Cd4SSe2Te [Pmm2], -2% uniaxial strain parallel to [010] by PBEsol -> mean atomic volume 28.6 Å^3/atom
CrMo3N4 [P2/m] by revPBE (remark: doubtful: it includes the strain energy of another functional's geometry) -> heat of formation -0.26 eV/atom